Calculated properties

compound  symmetry  functional  calculated DD-RSH-CAM band gap [eV]  lab value
BaAl2O4  Ama2  DD-RSH-CAM  7.91  BaAl2O4 (P63): band gap = 5.8 eV (approximate)
vacancy-ordered double perovskite Cs2PdBr6  -  DD-RSH-CAM  2.79  band gap = 1.6 eV (vacancy-ordered perovskite, direct)